First-principles data

Q: What does LDA (VWN) give for TaNb₂Au₆ intermetallic [R3̄m] (at p = 6 GPa)?
A: The computed band gap is 0.0 eV.

Q: What does HSE06 give for InGa₃As₂Bi₂ [Amm2]?
A: The computed band gap is 0.0 eV.